Simulation summary

- InTi4O3 (P63/mmc): r2SCAN heat of formation -1.99 eV/atom